DFT results

Formula; Space group; Method; Remark; Result
Sc5CuTe8; No. 216; r2SCAN+rVV10; -; "rms displacement along one axis at 0 K (Cu) 0.053 Å; rms displacement along one axis at 0 K (Sc) 0.051 Å; rms displacement along one axis at 0 K (Te) 0.041 Å"
Sb2AsS2; No. 12; r2SCAN with spin–orbit coupling; The undoped crystal's own electrons and holes change the coefficient by 10 μV/K or more up to 10¹⁸ per cm³ at 600 K and up to 10¹⁹ at 900 K, and the second set's often at heavier doping and lower temperature too. Those values, of which some even have their sign reversed, hang on the gap, and on giving electrons and holes the same relaxation time. r2SCAN usually makes a gap too narrow. HSE06 gives these bands a gap of 0.59 eV; "undoped Seebeck coefficient (best conducting, 300 K) -442 μV/K; undoped Seebeck coefficient (best conducting, 600 K) -280 μV/K; undoped Seebeck coefficient (best conducting, 900 K) -232 μV/K; undoped Seebeck coefficient (second, 300 K) 464 μV/K; undoped Seebeck coefficient (second, 600 K) 297 μV/K; undoped Seebeck coefficient (second, 900 K) 223 μV/K"
ScMg2BiO6; No. 146; r2SCAN meta-GGA; -; "largest shear thickness coupling k2 0.4 %; largest clamped film e31f 0.41 C/m²; largest harvesting figure 1.4 GPa"
Ba2VO9P2; No. 15; r2SCAN+U; -; "rms displacement along one axis at 298 K (Ba) 0.098 Å; rms displacement along one axis at 298 K (V) 0.082 Å; rms displacement along one axis at 298 K (P) 0.081 Å; rms displacement along one axis at 298 K (O) 0.112 Å"